Computed values

the gas-phase protolysis BCl3 + HN(CH3)2 → BCl2N(CH3)2 + HCl; ωB97X-D3(BJ); B-N distance (new bond in the first product): 1.39 Å; B-N Mayer bond order (new bond in the first product): 1.48; Hirshfeld charge on the B in the first product: 0.16 e; H-Cl distance (new bond in the second product): 1.28 Å; H-Cl Mayer bond order (new bond in the second product): 0.99
the first transition state in the aqueous cleavage of the B-N bond of B(OH)2-NHSiH3 (a cluster model of SiBN) by HF, 3 further explicit waters, etchant at 1 mol/L, associative path; at this point: B-F forms and H transfer; B3LYP-D4/C-PCM; B-N distance (bond to the leaving group): 1.461 Å; magnitude of the imaginary frequency: 292 cm-1; B-F distance (forming bond): 1.855 Å; angle between the forming bond and the bond to the leaving group: 105 degrees
the transition state of the gas-phase ligand exchange Ru(Me-amd)2(CO)2 + BH3 → RuH(Me-amd)(CO)2 + BH2N(C(CH3)(NCH3))(CH3), singlet path, step 2 of 2; Me-amd: N,N'-dimethylacetamidinate; ωB97X-D3(BJ); B-N distance (bond that the reaction forms): 1.53 Å; B-N Mayer bond order (bond that the reaction forms): 1.17
gaseous [B(NEtMe)3]2; PBE0-D3(BJ) (remark: a species has a lower, rearranged form); B-N distance (centre to ligand): 1.437 Å; intrinsic atomic orbital charge on the central B: 0.34 e; Bader charge on the central B: 2.24 e; distance between the two central atoms: 4.916 Å